Compound; Symmetry; Case; Functional; Result
Cu2SSe; #156; -1.5% biaxial strain in the (0001) plane; PET-OMat-S (machine-learned potential); "E(ε) − E(0) 4.867 meV per atom; half-trace of the in-plane stress tensor (compression negative) -2.849 GPa"
C40 vanadium disilicide; #180; +1% biaxial strain in the (0001) plane; PET-OMAD-S (machine-learned potential); "E(ε) − E(0) 2.804 meV per atom; half-trace of the in-plane stress tensor (compression negative) 3.531 GPa"
Al4P3As; #8; -3.6% uniaxial strain along [010]; GFN1-xTB (tight binding); "E(ε) − E(0) 9.180 meV per atom; applied uniaxial stress (σ > 0 for tension) -3.917 GPa"
H12CuSnN2O6; #2; +3% biaxial strain in the (100) plane; PET-OMat-S+D3(BJ) (machine-learned potential); "E(ε) − E(0) 3.095 meV per atom; half-trace of the in-plane stress tensor (compression negative) 1.926 GPa"
WSTe; -; two-dimensional structure, +1% biaxial strain in its plane; r²SCAN; "E(ε) − E(0) 2.609 meV per atom; mean in-plane 2D stress (positive = tensile) 1.401 N/m"
hexagonal barium metatitanate; -; +1% uniaxial strain along [1-100]; rigid-ion Morse (force field); "E(ε) − E(0) 0.802 meV per atom; applied uniaxial stress (σ > 0 for tension) 1.911 GPa"
Sn2Cd2Se3Te; #47; +2.25% biaxial strain in the (001) plane; PET-OMAD-S (machine-learned potential); "E(ε) − E(0) 7.116 meV per atom; half-trace of the in-plane stress tensor (compression negative) 1.980 GPa"
RhCu; P-6m2; -2% biaxial strain in the (0001) plane; CHGNet 0.3.0 (machine-learned potential); "E(ε) − E(0) 10.46 meV per atom; half-trace of the in-plane stress tensor (compression negative) -6.717 GPa"